Calculated properties

r2SCAN gives Ti_Nb (next to 3 C and 3 N) in monoclinic Nb₂Zr₃CN₄ [Cm] (1 in 6) a cell parameter a of 5.553 Å, a unit-cell edge length b of 3.206 Å, a c of 13.14 Å, a mean distance between the dopant and its 6 nearest neighbours of 2.206 Å and a relative change in mean atomic volume of -0.570 %.
r2SCAN predicts that cubic GaNiFeMn (110) [F4̄3m] (6.0 Å film) (remark: doubtful) has a workfunction of 4.71 eV.
r2SCAN predicts that Cr substituting for Mn (next to 4 Br and 2 S) in MnSbS2Br [C2/m] (25% Cr) has a cell spin magnetic moment of 19 Bohr magnetons and a maximum spin magnetic moment on a single atom of 4.500 Bohr magnetons.
r2SCAN gives Au_Cu in tetragonal Al₃Cu₂Ni [P4/mmm] (1 in 8) a substitutional energy of 0.07 eV.
PBEsol gives tetragonal AlGa₄P₄As [I4̄m2] (remark: without LO-TO splitting) a top zone-centre optical mode of 447 cm^-1.
SOGGA predicts that hexagonal Cu₂Ni₇ [P6̄2m] has a density of states N(E) averaged over approximately EF ± 0.4 eV of 1.516 states/eV per atom, a spin polarisation of the electronic states near the Fermi level of -57.91 % and a maximum spin magnetic moment on a single atom of 0.672 Bohr magnetons.
LDA predicts that AuBi2Sb [R-3m] has a density of states N(E) averaged over approximately EF ± 0.2 eV of 0.476 states/eV per atom and an average electron speed at the Fermi level of 11.80 10⁵ m/s.
HSE06 gives orthorhombic Pt₂B (010) [Pnnm] (13.9 Å film) a workfunction of 5.02 eV.
HSE12s+SOC predicts that hexagonal rhenium(VI) oxide (101̄0) [P6/mmm] (9.3 Å film) has a workfunction of 7.25 eV. Experimentally, ReO3 (Pm-3m) has a work function of 6.75 eV (film, polycrystalline).
r2SCAN predicts that orthorhombic Rh₂Si (100) [Pnma] (8.0 Å film) has a workfunction of 4.42 eV.
r2SCAN predicts that Pt_Ta⁰ (next to 6 Pt, 2 Rh and 4 Ta) in orthorhombic Pt₅RhTa₆ [Immm] (36-atom cell) has a density of states N(E) averaged over approximately EF ± 0.4 eV of 0.567 states/eV per atom.
r2SCAN gives tetragonal HgMgTe₂ [I4̄2d] a computed direct band gap of 1.236 eV.
PBEsol gives trigonal PbAlLaGe [P3m1] an atomic volume of 26.0 A^3/atom.
optPBE-vdW gives Bi_Sn (next to 2 Ag, 6 Cu and 4 Ni) in monoclinic Sn₃Cu₄AgNi₄ [Cm] (1 in 9) a substitutional energy of 0.91 eV.
WC gives monoclinic Bi₂In₃La (001) [C2/c] (9.2 Å film) (remark: doubtful: it includes the strain energy of another functional's geometry) a surface energy γ of 0.44 J m⁻².
r2SCAN gives cubic Ag₅Sc [F4̄3m] a crystal density of 8.658 g/cm^3, an average nearest-neighbor distance of 2.859 Å, a cell parameter a of 7.653 Å and an average bond length from Ag to its 6 closest atoms of 2.799 Å.
r2SCAN predicts that a neutral Y vacancy in BaYPt2P2 [P-3m1] (24-atom cell) has a density of states N(E) averaged over approximately EF ± 0.4 eV of 0.497 states/eV per atom.
r2SCAN gives Zr_Sc⁰ (site 1 of 2) in tetragonal Cu₅ZrSc₄ [P4/mmm] (40-atom cell, from the pure elements) an E_f of 0.21 eV.
r2SCAN+rVV10 gives orthorhombic sodium nickel dioxide (010) [Pmmn] (11.3 Å film) a workfunction of 4.12 eV.
r2SCAN predicts that Fe_Nb (12-fold site) in tetragonal Nb₃B₂ [P4/mbm] (1 in 18) has a density of states N(E) averaged over approximately EF ± 0.4 eV of 0.318 states/eV per atom, a spin polarisation of the electronic states near the Fermi level of 5.06 %, a cell spin magnetic moment of 2.482 Bohr magnetons and a maximum spin magnetic moment on a single atom of 2.617 Bohr magnetons.
PBEsol+D3(BJ) predicts that Sn_Sb in hexagonal Au₂Sb [P6₃/mmc] (1 in 8) (remark: doubtful: it includes the strain energy of another functional's geometry) has a substitutional energy of -0.50 eV.
r2SCAN+rVV10 gives rhombohedral CoFe₄Mn₂ (112̄0) [R3m] (6.1 Å film) (remark: doubtful: it includes the strain energy of another functional's geometry) a surface energy γ of 2.38 J m⁻².
PBEsol predicts that the (10-10) surface of AgCuF6 [R-3] (4.5 Å film) has a net magnetization of 0.00 μB per atom.
r2SCAN predicts that tetragonal YLiS₂ [I4₁/amd] has a bulk modulus B0 of 58 GPa.